Calculated properties

* triclinic Ge$_4$SeS$_3$ (P$\bar{1}$), interstitial C, an ordered alloy: r2SCAN+rVV10 with HSE06 band edges (remark: a lower state may be missing; a charge may not be stable) transition level ε(2-/-) measured from the VBM 0.58 eV, transition level ε(2-/-) measured down from the CBM 1.04 eV
* HZO (Cmmm), interstitial Au: HSE06 (remark: a lower state may be missing; spin-orbit coupling matters here, and is left out; the carriers may be the host's own; less sure for a partly filled d or f shell; an unsure finite-size correction; the host's gap may be too narrow; this method missed its lab check) transition level ε(3+/5+) measured from the VBM 0.70 eV, transition level ε(3+/5+) measured down from the CBM 4.65 eV
* baddeleyite (zirconia), complex of a Nb atom occupying a Zr lattice site and an Y atom occupying a Zr lattice site, in its lowest form at each charge: HSE06 (remark: its two charges lie on unlike sites or axes; not checked against measurements) transition level ε(-/0) measured from the VBM 4.05 eV, linear pressure coefficient of ε(0/-1) − E$_{VBM}$ 10 meV/GPa, pressure dependence of the (0/-1) level depth below E$_C$, d(E$_C$ − E$_T$)/dP -13 meV/GPa
* α-arsenic telluride (C2/m), Ni atom occupying an As lattice site, on the 4i site with 6 Te neighbours at a mean 2.88 Å: r2SCAN+rVV10 with HSE06 band edges (remark: spin-orbit coupling matters here, and is left out; less sure for a partly filled d or f shell; a charge may not be stable; this method missed its lab check) transition level ε(0/+) measured from the VBM 0.31 eV, transition level ε(0/+) measured down from the CBM 0.45 eV, transition level ε(-/0) measured from the VBM 0.43 eV, transition level ε(-/0) measured down from the CBM 0.33 eV
* tetragonal rutile tin dioxide, Tc atom occupying a Sn lattice site, net spin 1 μB at charge +2 and 2 μB at charge +1: HISS (remark: this method missed its lab check) transition level ε(+/2+) measured from the VBM 1.00 eV, transition level ε(+/2+) measured down from the CBM 3.05 eV
* monoclinic gallium oxide, complex of a C atom occupying an O lattice site and a Fe atom occupying a Ga lattice site, in its lowest form at each charge: HSE06 (remark: the pair may not be bound; not checked against measurements) transition level ε(-/0) measured from the VBM 3.43 eV, linear pressure coefficient of ε(0/-1) − E$_{VBM}$ 1 meV/GPa, pressure dependence of the (0/-1) level depth below E$_C$, d(E$_C$ − E$_T$)/dP 45 meV/GPa
* 4H-silicon carbide, complex of a vanadium atom occupying a Si lattice site and interstitial H, on the quasi-cubic site of Si, net spin 1 μB at charge -1 and 2 μB at charge -2: HISS (remark: this method missed its lab check) transition level ε(2-/-) measured from the VBM 2.57 eV, transition level ε(2-/-) measured down from the CBM 1.11 eV
* tetragonal BaTiO3 (P4mm), Li on Ba's site: HSE06 (remark: the perfect host is probably unstable at 0 K; the host's gap is unsure; not checked against measurements) transition level ε(-/+) measured from the VBM 0.68 eV, transition level ε(-/+) measured down from the CBM 2.67 eV
* monoclinic GaAl$_7$N$_8$ (Cm), Au atom occupying an Al lattice site, an ordered alloy, on the 2a site with 4 N neighbours at a mean 1.90 Å: DD-RSH-CAM (remark: spin-orbit coupling matters here, and is left out; less sure for a partly filled d or f shell; a charge may not be stable) transition level ε(+/4+) measured from the VBM 0.25 eV, transition level ε(+/4+) measured down from the CBM 5.74 eV
* monoclinic HfO2 (P21/c), Re on Hf's site: r2SCAN with HSE06 band edges (remark: spin-orbit coupling matters here, and is left out; less sure for a partly filled d or f shell; an unsure finite-size correction; the host's gap may be too narrow) transition level ε(5-/4-) measured from the VBM 4.95 eV, transition level ε(5-/4-) measured down from the CBM 0.73 eV
* tetragonal strontium titanate, Ti-site vacancy, net spin 0 μB at charge -2 and 1 μB at charge -3, in a metastable form at charge -2: DD-r2SCAN (remark: one charge is never the lowest (negative U); depends on the cell's size; may include a distortion of the host itself) transition level ε(3-/2-) measured from the VBM 1.49 eV, transition level ε(3-/2-) measured down from the CBM 2.26 eV
* zircon-type hafnium silicate, complex of a B atom occupying a Si lattice site and a P atom occupying a Si lattice site, in its lowest form at each charge: HSEsol (remark: the pair may not be bound; not checked against measurements) transition level ε(2-/0) measured from the VBM 6.08 eV, linear pressure coefficient of ε(0/-2) − E$_{VBM}$ 23 meV/GPa, pressure dependence of the (0/-2) level depth below E$_C$, d(E$_C$ − E$_T$)/dP 0 meV/GPa
* zircon-type ZrSiO$_4$, interstitial Ta: DD-RSH-CAM (remark: a lower state may be missing; spin-orbit coupling matters here, and is left out; less sure for a partly filled d or f shell; a charge may not be stable; this method missed its lab check) transition level ε(3+/4+) measured from the VBM 4.00 eV, transition level ε(3+/4+) measured down from the CBM 4.00 eV
* orthorhombic silicon carbodiimide nitride (Aea2), Ta atom occupying a C lattice site: G₀W₀@r2SCAN + r2SCAN relaxation energies (remark: spin-orbit coupling matters here, and is left out; less sure for a partly filled d or f shell; the carriers may be the host's own; a charge may not be stable; the host's gap may be too narrow; not converged with the cell's size; not checked against measurements) transition level ε(2-/-) measured from the VBM 5.18 eV
* α-aluminum fluoride (R$\bar{3}$c), Br atom occupying a F lattice site: r2SCAN with HSE06 band edges (remark: the host's gap may be too narrow) transition level ε(0/+) measured from the VBM 3.33 eV, transition level ε(0/+) measured down from the CBM 7.18 eV
* Al on Se's site in free-standing monolayer 1T-PtSe2: rev-vdW-DF2 (remark: such values missed their lab check) transition level ε(0/+) measured from the VBM 0.08 eV, transition level ε(0/+) measured down from the CBM 1.23 eV, (+1/0) charge transition level relative to the vacuum level -5.78 eV, transition level ε(-/0) measured from the VBM 0.82 eV, transition level ε(-/0) measured down from the CBM 0.49 eV, (0/-1) charge transition level relative to the vacuum level -5.04 eV
* aluminum nitride, complex of a Zr atom occupying an Al lattice site and a Zr atom occupying an Al lattice site, in its lowest form at each charge: HSE06 (remark: the spin is unsure; not checked against measurements) transition level ε(-/0) measured from the VBM 4.75 eV, linear pressure coefficient of ε(0/-1) − E$_{VBM}$ 6 meV/GPa, pressure dependence of the (0/-1) level depth below E$_C$, d(E$_C$ − E$_T$)/dP 38 meV/GPa
* α-quartz SiO2 (P3221), interstitial F, net spin 0 μB at charge +1 and 1 μB at charge 0, in a metastable form at charge +1: HSE06 (remark: the same atoms are lower as another defect) transition level ε(0/+) measured from the VBM 0.72 eV, transition level ε(0/+) measured down from the CBM 7.10 eV
* YAG (YAG) (Ia$\bar{3}$d), Ni atom occupying an Y lattice site: DD-RSH-CAM (remark: less sure for a partly filled d or f shell; the host's gap may be too wide; this method missed its lab check) transition level ε(0/+) measured from the VBM 2.00 eV, transition level ε(0/+) measured down from the CBM 6.08 eV, transition level ε(-/0) measured from the VBM 2.55 eV, transition level ε(-/0) measured down from the CBM 5.53 eV, transition level ε(2-/-) measured from the VBM 7.61 eV, transition level ε(2-/-) measured down from the CBM 0.47 eV
* magnesium oxide, Ge atom occupying a Mg lattice site, net spin 1 μB at charge +1 and 0 μB at charge 0: r2SCAN (remark: one charge is never the lowest (negative U); this method missed its lab check) transition level ε(0/+) measured from the VBM 2.92 eV, transition level ε(0/+) measured down from the CBM 2.77 eV
* ordered inverse spinel zinc orthostannate (P4$_1$22), As atom occupying an O lattice site, on the 8d site with 3 Zn + 1 Sn neighbours at a mean 2.04 Å: HSE06 (remark: a lower state may be missing; a charge may not be stable; an unsure finite-size correction; the carriers may be the host's own; the host's gap may be too narrow; not checked against measurements) transition level ε(5+/7+) measured from the VBM 0.08 eV, transition level ε(5+/7+) measured down from the CBM 3.23 eV
* gallium phosphide, Ce atom occupying a Ga lattice site: r2SCAN with HSE06 band edges (remark: less sure for a partly filled d or f shell; not checked against measurements) transition level ε(0/+) measured from the VBM 0.55 eV, transition level ε(0/+) measured down from the CBM 1.71 eV
* Aurivillius-phase strontium bismuth tantalate (Cmc2$_1$), Mn atom occupying a Sr lattice site: r2SCAN with HSE06 band edges (remark: less sure for a partly filled d or f shell; the carriers may be the host's own; a charge may not be stable; the host's gap is unsure; this method missed its lab check) transition level ε(3+/4+) measured from the VBM 0.49 eV, transition level ε(3+/4+) measured down from the CBM 3.27 eV
* an adatom of Nb on free-standing monolayer 2H-WSe2: HSE06 (remark: the same atoms are lower as another defect; such values missed their lab check) transition level ε(+/2+) measured from the VBM -0.20 eV, transition level ε(+/2+) measured down from the CBM 2.28 eV, (+2/+1) charge transition level relative to the vacuum level -5.68 eV, transition level ε(0/+) measured from the VBM 0.98 eV, transition level ε(0/+) measured down from the CBM 1.10 eV, (+1/0) charge transition level relative to the vacuum level -4.50 eV
* beta-silicon nitride (P6$_3$/m), complex of an Al atom occupying a Si lattice site and antisite Si on the N sublattice, on the N site with 3 Si neighbours at a mean 1.73 Å, net spin 1 μB at charge +3 and 0 μB at charge +2, in a metastable form at charge +3: HSE06 (remark: it has rearranged away from the named sites; one charge is never the lowest (negative U)) transition level ε(2+/3+) measured from the VBM 0.02 eV, transition level ε(2+/3+) measured down from the CBM 5.74 eV
* zinc-blende SiGe (F-43m), C on Si's site next to a vacancy of Ge, an ordered alloy, net spin 1 μB at charge -1 and 0 μB at charge -2: HISS (remark: the same atoms are lower as another defect; this method missed its lab check) transition level ε(2-/-) measured from the VBM 1.15 eV, transition level ε(2-/-) measured down from the CBM 0.20 eV
* zinc-blende boron phosphide (F$\bar{4}$3m), Ir atom occupying a B lattice site: r2SCAN with HSE06 band edges (remark: spin-orbit coupling matters here, and is left out; less sure for a partly filled d or f shell) transition level ε(+/2+) measured from the VBM 0.38 eV, transition level ε(+/2+) measured down from the CBM 1.58 eV, transition level ε(0/+) measured from the VBM 0.97 eV, transition level ε(0/+) measured down from the CBM 0.99 eV
* tetragonal MgZnSe$_2$ (P$\bar{4}$m2), Cr atom occupying a Mg lattice site, an ordered alloy: r2SCAN+rVV10 with HSE06 band edges (remark: less sure for a partly filled d or f shell; a charge may not be stable; the host's gap may be too narrow; this method missed its lab check) transition level ε(+/2+) measured from the VBM 0.29 eV, transition level ε(+/2+) measured down from the CBM 2.65 eV
* free-standing pentagonal PdSe$_2$ ML with Nb on one Pd site: HSE06 (remark: such values missed their lab check) transition level ε(0/+) measured from the VBM 0.46 eV, transition level ε(0/+) measured down from the CBM 1.75 eV, (+1/0) charge transition level relative to the vacuum level -5.51 eV
* hexagonal lanthanum oxide (P$\bar{3}$m1), complex of a Ge atom occupying a La lattice site and an O self-interstitial, in its lowest form at each charge: DD-r2SCAN (remark: the pair may not be bound; not checked against measurements) transition level ε(-/+) measured from the VBM 2.09 eV, linear pressure coefficient of ε(+1/-1) − E$_{VBM}$ 24 meV/GPa, pressure dependence of the (+1/-1) level depth below E$_C$, d(E$_C$ − E$_T$)/dP -21 meV/GPa
* GaAlSb2 (P-4m2), Ti on Ga's site, an ordered alloy: G₀W₀@r2SCAN + r2SCAN+rVV10 relaxation energies (remark: spin-orbit coupling matters here, and is left out; less sure for a partly filled d or f shell; not converged with the cell's size; not checked against measurements) transition level ε(0/+) measured from the VBM 0.52 eV
* θ-Al2O3 (C2/m), Hf on Al's site next to a vacancy of O, in its lowest form at each charge: r2SCAN (remark: not checked against measurements) transition level ε(0/+) measured from the VBM 3.62 eV, linear pressure coefficient of ε(+1/0) − E$_{VBM}$ -3 meV/GPa, pressure dependence of the (+1/0) level depth below E$_C$, d(E$_C$ − E$_T$)/dP 48 meV/GPa